First-principles data

Formula, Symmetry, System, Functional, Remark, Result
hydrogen-covered InN(0001), -, "reaction Ga(C2H5)3(g) + H* → Ga(C2H5)2* + C2H6(g) (exchange with a surface group; the molecule's C atom bonds to the surface group's H atom, and the rest of the molecule stays on the surface) at a surface In atom, 75% H coverage of the top-layer atoms, lateral cell area 1.30 nm²", rev-vdW-DF2//r²SCAN+rVV10, not checked against measurements, E_a (relative to the adsorbed state) 1.05 eV; relative energy of the transition state (zero = separated reactants) -0.02 eV; reverse barrier from the adsorbed products 1.88 eV; effective energy barrier including the desorption step (largest climb from any state to any later state) 1.05 eV
clean Ru(0001) surface, -, "band of the rock of CH3 bonded to N (the highest in wavenumber of 3 such; one mode per cell) at the reacting site after the step SiMe3* → SiMe2* + Me* (earlier: SiMe3(NMe2) dissociates at its bond to NMe2), lateral cell size 1.0 nm²", rev-vdW-DF2, not checked against measurements; the product may have lower forms, IR band intensity per simulation cell (electric field along the surface normal) 2.3 km/mol
amorphous In-Zn oxide (In:Zn = 1:2), -, "O atom (neighbours Zn at 2.00 Å (which has 4 O), Zn at 2.05 Å (4 O), In at 2.20 Å (6 O), In at 2.22 Å (5 O)), defect-free, quenched sample 7, 1 eV broadening, energy scale calibrated to ZnO's measured peak", LAK with a full core hole on r²SCAN geometries, not checked against measurements; a learned potential made the glass, X-ray absorption cross-section σ at O K-edge peak 1 of 3 1.07 Mb; O K-edge XAS peak cross-section (peak 2 of 3) 0.68 Mb; O K-edge NEXAFS cross section at the 3rd of 3 maxima 0.59 Mb
SnH3(hmds) + e⁻ → SnH3⁻ + hmds DEA channel in the gas phase, -, hmds: bis(trimethylsilyl)amido, ωB97M-V//ωB97X-D3(BJ), not checked against measurements, 0 K thermochemical limit for the reaction 1.55 eV
ligand redistribution SiF(CH3)3(g) + Al(CH3)3(g) → Si(CH3)4(g) + Al(CH3)2F(g), -, -, transition-state theory with Eckart tunneling on ωB97M-V//ωB97X-D3(BJ), not checked against measurements, "log10 P_rxn (per collision, T = 100 °C, high-pressure limit) -15.3; log10 P_rxn (per collision, T = 200 °C, high-pressure limit) -13.3; log10 P_rxn (per collision, T = 300 °C, high-pressure limit) -12.0; log10 P_rxn (per collision, T = 400 °C, high-pressure limit) -11.0"
Ru atom inserted into amorphous Y2O3, -, E_F − E_VBM = E_g/2, DD-PBE0 on r²SCAN geometries, not checked against measurements; a learned potential made the glass, minimum-energy charge state q 2 e
aqueous species Au(NO3)2(H2O)2⁺, -, "square planar, singlet, ligand bound by 2 O; ligand, in any protonation state: nitrate", ωB97M-V/SMD//B3LYP-D4 with no outer waters, -, intrinsic atomic orbital (IAO) charge of the Au atom 1.55 e; mean q_IAO per NO3 ligand -0.55 e; ⟨q_IAO⟩ of the H₂O ligands 0.28 e; highest IAO charge on any H atom 0.474 e
amorphous InGaO_x (In/Ga = 1/1), -, "O atom (bonded to 2 In and 1 Ga at 1.84 to 2.29 Å), defect-free, melt-quenched sample 5", r²SCAN with semicore states, such values missed their lab check; a learned potential made the glass, ¹⁷O quadrupolar coupling constant C_Q 4.95 MHz
alpha-aluminum oxide, "R-3c, no. 167", "C_{Al}–V_{O} complex, N↑ − N↓ equivalent to 0 μB at q = +3 and 1 μB at q = +2, higher-lying local minimum at q = +2", DD-r²SCAN, it has rearranged away from the named sites; one charge is never the lowest (negative U); an unsure charge correction; such values missed their lab check, "vertical optical emission energy, conduction band to defect, charge +3 before capture 3.28 eV; vertical excitation energy from the defect level to the CBM, initial charge state +2 6.90 eV; vertical PL energy, valence band hole captured by the defect at q = +2 3.25 eV; vertical optical ionization energy, hole to the valence band, initial charge state +3 6.87 eV"
"antipolar orthorhombic (Pbca) HfO2 doped with 6.25 cat.% Gd, charge-compensated by oxygen vacancies on 1.56% of the O sites", -, "lattice-matched to the polar phase's (111) plane under -1% biaxial strain, own minimum-energy orientation, cation disorder from a single Hf30Gd2O63 SQS", HSE06 on r²SCAN+rVV10 geometries, not checked against measurements, energy referenced to the polar Pca21 film -11.1 meV per formula unit
CF2 adsorbed on bare NiO(100), -, "coverage 0.73 per nm², intact", r²SCAN+rVV10, no Hubbard U, net Bader charge of the adsorbate -0.05 e; vacuum energy level shift on adsorption 0.42 eV; absolute value of the Hirshfeld magnetic moment on the adsorbate 0.08 μB
fluorinated (101) surface of anatase TiO2 carrying 5.2 terminal (singly bonded) and 5.2 bridging F per nm², -, "C atom (bonded to 2 O and C) of intact adsorbed acetic acid, adsorbed at a surface density of 0.86 × 10¹⁴ per cm²", r²SCAN ΔSCF on r²SCAN+rVV10 geometries, not checked against measurements, "C 1s chemical shift in the initial-state approximation, referenced to carbon bonded to 2 O and one C in the free AcOH molecule 2.51 eV"
H3O⁺-assisted hydrolysis of the W–N bond of WO2(OH)-NHWO2OH (a model cluster for the oxidized tungsten nitride surface) in water, -, "explicit solvation by 3 extra waters, 1 molar etchant, hydrolytic mechanism", ωB97M-V/SMD//B3LYP-D4, "this method missed its lab check; the change with temperature is unreliable; the metal has fewer neighbors than in many solids, so may react far more easily than its film; the metal may hold too few waters; ωB97M-V's barriers on metals are below measured ones; forms with a further bridge, which can be much lower, were left out", largest free energy barrier at 80 °C measured from the reactants or any preceding minimum 43.9 kJ mol⁻¹; log10 of the Eyring rate constant per bond (s⁻¹) at 80 °C and 1 M etchant 6.4; largest free energy barrier at 160 °C measured from the reactants or any preceding minimum 45.4 kJ mol⁻¹; log10 of the Eyring rate constant per bond (s⁻¹) at 160 °C and 1 M etchant 7.5
gas-phase dissociative electron attachment e⁻ + AlMe2(iPr-amd) → AlMe(iPr-amd)⁻ + CH3, -, "iPr-amd: N,N'-diisopropylacetamidinato", B2GP-PLYP-D3(BJ)//ωB97X-D3(BJ), not checked against measurements, 0 K thermochemical limit for the reaction 3.30 eV
"Ge(100)-(2×1) bearing one H and one SH per dimer, with the SH groups lined up along one side of the row", -, "etch step (*Ge)2(*GeH)Ge(SH) + HF(g) + HF(g) → (*Ge)2(*GeH)GeF + HF(g) + H2S(g) (HF replacing SH, with a second HF as the proton's relay), site Ge with starting Ge–S and Ge–Ge distances of 2.26 and 2.45, 2.46, 2.50 Å, cell 1.28 nm²", r²SCAN+rVV10, -, change in zero-point energy from the adsorbed state to the transition state -0.03 eV; ZPE correction to the co-adsorption energy of the two molecules in the pre-reaction state 0.13 eV
bare Ti(0001), -, "C atom (in C5HF4O2; bonded to 2 F and C; one of 2 alike) of reacted hexafluoroacetylacetone (enol) (split into C5HF4O2 (on Ti), 2 × F (on Ti) and H (on Ti)), coverage 0.84 per nm²", r²SCAN+rVV10, other products may be lower, bond length d(C-F) 1.32 Å; length of the C–C bond 1.33 Å; height h above the top non-H atom of the adsorbate-free slab 3.4 Å
amorphous Ta2O5 with an areal OH density of 4.7 groups/nm², -, "reaction O-Zr(NEtMe)3* + H2O → O-Zr(NEtMe)2(OH)* + HNEtMe (co-reactant's ligand exchange; following O-H* + Zr(NEtMe)4 → O-Zr(NEtMe)3* + HNEtMe; the grafted Zr is bonded to one O and one OH of the surface), 1.27 nm² slab cell", r²SCAN+rVV10, one patch of a glass that a learned potential made; other bonds change too; the saddle covers only a later part of the step, "ZPE correction to the activation barrier, measured from the start of the path -0.08 eV; zero-point energy correction to the transition-state energy relative to the separated reactants 0.12 eV"
a-Na2Si2O5, -, "reaction Na-O + H2 → Na-H + H-O of one molecule with one Na-O bond, at one 2.34 Å bond picked for a low transition state and for a low product, with the attacked Na bonded to 4 O, and the leaving O to 1 Si and 3 Na at angles of 101°, 104° and 135° to the bond", rev-vdW-DF2 on r²SCAN+rVV10 geometries, not checked against measurements; a learned potential made the glass; the search is unsure in glasses with a metal, initial-state energy (molecule next to the bond) referenced to the free gas and the bare glass -0.09 eV
amorphous In-Ga-Zn oxide (In:Ga:Zn = 3:2:1), -, "O atom (bonded to 3 In and 1 Zn; to 2 In and 1 Zn without the defect; 2.63 Å from the defect) at interstitial H (charge -1; as H on metal; nearest metals Zn at 1.7 Å, Zn at 1.8 Å, Ga at 3.1 Å, Zn at 3.1 Å and Ga at 3.2 Å)", r2SCAN, such values missed their lab check; a learned potential made the glass; usually not the lowest form at this charge, ¹⁷O quadrupolar coupling constant C_Q 2.00 MHz; electric-field-gradient (EFG) asymmetry η 0.85
amorphous InGaO_x (In/Ga = 1/5), -, "In atom (bonded to 6 O at 2.05 to 2.48 Å), defect-free, melt-quenched sample 6", LAK on r²SCAN geometries, "such values missed their lab check, which had only other elements; a learned potential made the glass", ¹¹⁵In nuclear quadrupole coupling constant (C_Q) -234 MHz
Ge-Ge bond cleavage in GeH2(GeH3)-GeH3 (a cluster model of germanium) by HF2⁻ in aqueous solution, -, "2 more waters included explicitly, 1 mol dm⁻³ etchant, proceeds directly with no adduct", r²SCAN-D4/SMD//B3LYP-D4, this method missed its lab check; the change with temperature is unreliable; a lower path may exist; ωB97M-V's barriers for Ge and SiGe are far above those from measured etch rates, log10 of the Eyring rate constant per bond (s⁻¹) at 80 °C and 1 M etchant -10.6
rutile stannic oxide, "P4_2/mnm, no. 136", "point defect Mn_{Sn}, charge +1, spin 2, about C2v symmetry, nucleus: Sn with 6 O at 2.06 to 2.09 Å, 3.16 Å from the atom with the most spin, mean of 2 alike", HSE06, the isotropic part lacks core polarization, isotropic component of the tin-119 hyperfine tensor -69.6 MHz; A_dip(¹¹⁹Sn) (A∥ = A_iso + 2A_dip) -2.50 MHz
single Bi adatom at a densely packed step edge of Rh(100), -, -, r²SCAN+rVV10, the program warned about an electronic state; the slab's magnetism may be an artefact, energy change on moving from the terrace to the foot of the step -0.202 eV
wurtzite gallium(III) nitride, "P6_3mc, no. 186", "Ca_{Ga}–Sc_{Ga} complex, charge 0, spin 1/2, about C1 symmetry, nucleus: N with 4 Ga at 1.92 to 1.96 Å, 2.88 Å from the atom with the most spin", DD-PBE0 on HSE06 geometries, -, a_iso(¹⁴N) 3.43 MHz; axial part b of the ¹⁴N hyperfine interaction (A∥ = a_iso + 2b) 3.66 MHz; ¹⁴N nuclear quadrupole coupling constant 0.26 MHz; site spin magnetisation (Voronoi-cell integration) 0.065 electrons